Calculated properties

At the CCSD(T)//ωB97X-D3(BJ) level, the gas-phase dissociative ionization e⁻ + MgH(NEt2) → Mg(NEt2) + H⁺ + 2 e⁻ (remark: not checked against measurements) shows a thermodynamic threshold (T = 0 K) of 16.63 eV.
At the CCSD(T)//ωB97X-D3(BJ) level, the gas-phase dissociative electron attachment e⁻ + MgCl(NEt2) → Mg(NEt2) + Cl⁻ (remark: not checked against measurements) shows a thermodynamic threshold (T = 0 K) of 1.41 eV.
According to B2GP-PLYP-D3(BJ)//ωB97X-D3(BJ), the gas-phase dissociative ionization e⁻ + HfCl2(NMe2)2 → HfCl2(NMe2) + NMe2⁺ (rearranged) + 2 e⁻ (remark: not checked against measurements) has a thermodynamic threshold (T = 0 K) of 9.98 eV.
At the PBE0-D3(BJ)//ωB97X-D3(BJ) level, the gas-phase dissociative electron attachment e⁻ + La(SiMe3)Cl2 → La(SiMe3)Cl + Cl⁻ (remark: not checked against measurements) shows a thermodynamic threshold (T = 0 K) of 1.87 eV.
At the PBE0-D3(BJ)//ωB97X-D3(BJ) level, the gas-phase dissociative electron attachment e⁻ + VH(NHMe)3 → VH(NHMe)2⁻ + NHMe (remark: not checked against measurements) shows a thermodynamic threshold (T = 0 K) of 2.35 eV.
According to ωB97M-V//ωB97X-D3(BJ), the gas-phase dissociative ionization e⁻ + CoCp(py) → CoCp⁺ + pyridine + 2 e⁻ (py: pyridine) (remark: not checked against measurements) has a thermodynamic threshold (T = 0 K) of 8.11 eV.
According to B2GP-PLYP-D3(BJ)//ωB97X-D3(BJ), the gas-phase dissociative ionization e⁻ + MgCpPh → MgCp + Ph⁺ + 2 e⁻ (remark: not checked against measurements) has a thermodynamic threshold (T = 0 K) of 11.37 eV.
According to B2GP-PLYP-D3(BJ)//ωB97X-D3(BJ), the gas-phase dissociative electron attachment e⁻ + Cr(CO)4(SMe2) → Cr(CO)4⁻ + Me2S (remark: not checked against measurements; spin-contaminated) has a thermodynamic threshold (T = 0 K) of 0.10 eV.
At the CCSD(T)//ωB97X-D3(BJ) level, the gas-phase ion-pair formation e⁻ + SnMe(OMe)2 → SnMe(OMe)⁻ + OCH3⁺ (rearranged) + e⁻ (remark: not checked against measurements) shows a thermodynamic threshold (T = 0 K) of 8.32 eV.
According to PBE0-D3(BJ)//ωB97X-D3(BJ), the gas-phase dissociative ionization e⁻ + MgCp2(OH2) → MgCp(OH2)⁺ + Cp + 2 e⁻ (remark: not checked against measurements) has a thermodynamic threshold (T = 0 K) of 8.29 eV.
According to B2GP-PLYP-D3(BJ)//ωB97X-D3(BJ), the gas-phase dissociative ionization e⁻ + MgCp(iPr) → Mg(iPr)⁺ + Cp + 2 e⁻ (remark: not checked against measurements) has a thermodynamic threshold (T = 0 K) of 9.83 eV.
At the CCSD(T)//ωB97X-D3(BJ) level, the gas-phase dissociative ionization e⁻ + ZrF4(NH3) → ZrF3(NH3)⁺ + F + 2 e⁻ (remark: not checked against measurements) shows a thermodynamic threshold (T = 0 K) of 12.82 eV.
According to r²SCAN-D4//ωB97X-D3(BJ), the gas-phase dissociative ionization e⁻ + Zr(vinyl)(NMe2)3 → Zr(vinyl)(NMe2)2 + NMe2⁺ (rearranged) + 2 e⁻ (remark: not checked against measurements) has a thermodynamic threshold (T = 0 K) of 9.50 eV.
According to r²SCAN-D4//ωB97X-D3(BJ), the gas-phase ion-pair formation e⁻ + WO2(OtBu)2 → WO(OtBu)2⁺ + O⁻ + e⁻ (remark: not checked against measurements) has a thermodynamic threshold (T = 0 K) of 12.37 eV.
At the B2GP-PLYP-D3(BJ)//ωB97X-D3(BJ) level, the gas-phase dissociative ionization e⁻ + MgCp(iPr) → MgCp + iPr⁺ + 2 e⁻ (remark: not checked against measurements) shows a thermodynamic threshold (T = 0 K) of 9.50 eV.
At the B2GP-PLYP-D3(BJ)//ωB97X-D3(BJ) level, the gas-phase dissociative electron attachment e⁻ + NbF4(NHtBu) → NbF4 + NHtBu⁻ (remark: not checked against measurements) shows a thermodynamic threshold (T = 0 K) of 2.75 eV.
At the r²SCAN-D4//ωB97X-D3(BJ) level, the electron-induced dipolar dissociation of gaseous Y(NCO)3 into Y(NCO)2⁺ and NCO⁻ (remark: not checked against measurements) shows a thermodynamic threshold (T = 0 K) of 8.11 eV.
According to ωB97M-V//ωB97X-D3(BJ), the gas-phase dissociative electron attachment e⁻ + SbMe2(NiPr2) → SbMe2⁻ + NiPr2 (remark: not checked against measurements) has a thermodynamic threshold (T = 0 K) of 1.35 eV.
According to ωB97M-V//ωB97X-D3(BJ), the gas-phase dissociative electron attachment e⁻ + PMe2(OiPr) → PMe(OiPr) + CH3⁻ (remark: not checked against measurements) has a thermodynamic threshold (T = 0 K) of 3.00 eV.
At the B2GP-PLYP-D3(BJ)//ωB97X-D3(BJ) level, the gas-phase dissociative ionization e⁻ + AsCl2(OiPr) → AsCl(OiPr) + Cl⁺ + 2 e⁻ (remark: not checked against measurements) shows a thermodynamic threshold (T = 0 K) of 16.24 eV.
At the PBE0-D3(BJ)//ωB97X-D3(BJ) level, the gas-phase ion-pair formation e⁻ + TiCl3(hmds) → TiCl2(hmds)⁺ (rearranged) + Cl⁻ + e⁻ (hmds: bis(trimethylsilyl)amido) (remark: not checked against measurements) shows a thermodynamic threshold (T = 0 K) of 6.88 eV.
According to r²SCAN-D4//ωB97X-D3(BJ), the gas-phase ion-pair formation e⁻ + Zr(NMe2)(OH) → Zr(OH)⁻ + NMe2⁺ (rearranged) + e⁻ (remark: not checked against measurements; a ground state's spin is unsure) has a thermodynamic threshold (T = 0 K) of 9.12 eV.
At the CCSD(T)//ωB97X-D3(BJ) level, the gas-phase dissociative electron attachment e⁻ + SbMe2(NEt2) → SbMe2 + NEt2⁻ (remark: not checked against measurements) shows a thermodynamic threshold (T = 0 K) of 1.53 eV.
At the PBE0-D3(BJ)//ωB97X-D3(BJ) level, the gas-phase dissociative electron attachment e⁻ + Ni(OH)(dmap) → Ni(dmap)⁻ + OH (dmap: 1-dimethylamino-2-propoxo) (remark: not checked against measurements; a ground state's spin is unsure) shows a thermodynamic threshold (T = 0 K) of 3.75 eV.
At the PBE0-D3(BJ)//ωB97X-D3(BJ) level, the gas-phase dissociative ionization e⁻ + Sc(allyl)3 → Sc(allyl)2 + allyl⁺ + 2 e⁻ (remark: not checked against measurements) shows a thermodynamic threshold (T = 0 K) of 11.00 eV.
According to r²SCAN-D4//ωB97X-D3(BJ), the gas-phase ion-pair formation e⁻ + SbMe2(NEtMe) → SbMe(NEtMe)⁺ + CH3⁻ + e⁻ (remark: not checked against measurements) has a thermodynamic threshold (T = 0 K) of 8.60 eV.
At the PBE0-D3(BJ)//ωB97X-D3(BJ) level, the gas-phase dissociative electron attachment e⁻ + W(CO)4(NCMe) → W(CO)3(NCMe)⁻ (rearranged) + CO (NCMe: acetonitrile) (remark: not checked against measurements) shows a thermodynamic threshold (T = 0 K) of -0.14 eV.
At the PBE0-D3(BJ)//ωB97X-D3(BJ) level, the gas-phase ion-pair formation e⁻ + Co(CO)2(NO)(SMe2) → Co(CO)2(SMe2)⁺ + NO⁻ + e⁻ (remark: not checked against measurements) shows a thermodynamic threshold (T = 0 K) of 7.80 eV.
According to r²SCAN-D4//ωB97X-D3(BJ), the gas-phase dissociative ionization e⁻ + La(OH)(OEt)2 → La(OEt)2 + OH⁺ + 2 e⁻ (remark: not checked against measurements) has a thermodynamic threshold (T = 0 K) of 17.96 eV.
According to r²SCAN-D4//ωB97X-D3(BJ), the gas-phase dissociative ionization e⁻ + FeCpMe(CO)2 → FeCp(CO)2⁺ + CH3 + 2 e⁻ (remark: not checked against measurements) has a thermodynamic threshold (T = 0 K) of 9.15 eV.
At the ωB97M-V//ωB97X-D3(BJ) level, the gas-phase ion-pair formation e⁻ + Co(CO)(NO)(thf) → Co(NO)(thf)⁻ (as loosely held pieces) + CO⁺ + e⁻ (thf: tetrahydrofuran) (remark: not checked against measurements; spin-contaminated) shows a thermodynamic threshold (T = 0 K) of 15.23 eV.
At the PBE0-D3(BJ)//ωB97X-D3(BJ) level, the gas-phase dissociative ionization e⁻ + V(vinyl)4 → V(vinyl)3 + C2H3⁺ + 2 e⁻ (remark: not checked against measurements) shows a thermodynamic threshold (T = 0 K) of 10.86 eV.